Calculated properties

Crystal	Space group	Case	Method	Remark	Result
tetragonal Nb3PdAu	I4mm	197Au Mössbauer resonance	r²SCAN	-	Au Mössbauer ΔEQ -1.33 mm/s; principal component of the electric field gradient at the gold site -12.5 ×10²¹ V/m²; Au quadrupolar asymmetry parameter ηQ 0.00
KNb3O8	Cmcm	Cl on O's site, site 8f at 0 0.43 0.56	r2SCAN with HSE06 band edges	further charges may be stable	ε(+/0) − Ev 3.62 eV; Ec − ε(+/0) 0.51 eV
IrV3O9	C2/c	Mo on V's site, site 4e at 0 0.47 0.25, in the growth that favours it most	r2SCAN with HSE06 band edges	-	formation energy (charge +1, Fermi level at VBM) 0.05 eV
niobium nitride/aluminum arsenide (001) Schottky contact	-	-	r²SCAN	-	interfacial energy 0.75 J/m2
CaCuIrO5	P-1	-	r²SCAN	-	Neel temperature 121 K; mean-field ordering temperature 237 K; Curie–Weiss θ -83 K; spin-wave bandwidth 181 meV; speed of the fastest magnons 36 km s⁻¹; smallest spin wave velocity 10 km s⁻¹
amorphous Sc2O3 on Ge	-	-	r²SCAN	a learned potential made the glass; this method failed its lab check	gate dielectric density 3.718 g/cc; optical permittivity of the dielectric 4.258
monoclinic La4RuSb	P21/m	121Sb Mössbauer resonance	r²SCAN	-	Sb Mössbauer shift δ (w.r.t. InSb) 1.22 mm/s; quadrupole coupling eQV_zz at the Sb site 2.18 mm/s; principal component of the electric field gradient at the antimony site -4.97 ×10²¹ V/m²; Sb quadrupolar asymmetry parameter ηQ 0.29
orthorhombic LiCuPuSe3	Cmcm	-	r2SCAN shifted to the HSE06 gap	-	direct absorption coefficient at 589 nm 23 per μm
tetragonal Co3Al	P4/mmm	-	r2SCAN + spin-orbit coupling	-	magnetocrystalline anisotropy coefficient -0.77 MJ/m³; magneto-crystalline anisotropy energy E_MCA -0.073 meV per magnetic atom
amorphous Si3N4	-	Br on N's site	HSE	this method failed its lab check in oxides; a learned potential made the glass; the carrier often lies away from the defect	SD of the (+1/0) level above EV over sites 0.66 eV
monoclinic MgIr2Cu	C2/m	-	r²SCAN	-	unsigned quadrupole coupling constant (QCC) of Ir 116 MHz; highest zero-field quadrupole resonance frequency of the Ir nuclei 65.0 MHz
rhombohedral Sr3Rh2O9	R-3c	-	r2SCAN + spin-orbit coupling	-	orbital moment of Rh for c-axis magnetisation 0.001 μB; orbital magnetic moment of rhodium with spins along the a axis 0.010 μB
tetragonal CaYAu4Zn2	P4/mmm	-	r²SCAN	-	principal component of the electric field gradient at the gold site -1.88 ×10²¹ V/m²; Au quadrupolar asymmetry parameter ηQ 0.75; unsigned quadrupole coupling constant (QCC) of Au 24.9 MHz; highest zero-field quadrupole resonance frequency of the Au nuclei 13.6 MHz
tetragonal BaInGeF	P4/nmm	-	HSE06 + spin-orbit coupling	-	S_undoped(300 K) -3 μV K⁻¹
tetragonal Cu2VS4	P-42m	-	r2SCAN+rVV10	-	NN V–S separation 2.17 angstrom; NN Cu–S separation 2.26 angstrom
tetragonal AgAu2Te4	I41/a	-	r2SCAN+rVV10	-	principal component of the electric field gradient at the gold site 31.0 ×10²¹ V/m²; Au quadrupolar asymmetry parameter ηQ 0.06; unsigned quadrupole coupling constant (QCC) of Au 410 MHz; highest zero-field quadrupole resonance frequency of the Au nuclei 205 MHz